Computed values

formula, space group, case, theory, lowest optical phonon at the zone centre (negative if imaginary) [cm⁻¹]
InGaP2, P-4m2, on the lattice of InGaAs2, SevenNet-0 (machine-learned potential), 93.59
ordered W2Si0.5Ge2.5, Imm2, -, PET-OMAD-S (machine-learned potential), -89.42
BiSbSe2Te, R3m, -1.2% isotropic strain within the (0001) plane, PET-OMAD-S+D3(BJ) (machine-learned potential), 51.69
half-Heusler yttrium platinum bismuthide, -, -, DFT (PBE), 107.9